VCrNi$_{8}$ [P4/m, No. 83], ε$_{biax}$ = -1.2% in the (001) plane; r²SCAN; electronic density of states near the Fermi level (within about 0.2 eV): 1.236 states/eV per atom; energy relative to the unstrained structure: 2.759 meV atom⁻¹; half-trace of the in-plane stress tensor (compression negative): -3.426 GPa